Simulation summary

formula  case  functional  remark  bond length of the newly formed Cl–Mo bond in the product state [Å]  bond length of the newly formed P–O bond in the product state [Å]
MoO3(010) (α phase, bare surface)  ligand transfer O* + POCl3 → O-POCl2* + Cl*, which hands Cl to a top Mo atom (originally bonded to 6 O), 1.29 nm² surface cell  r2SCAN+rVV10  the slab may be too thin  2.32  1.57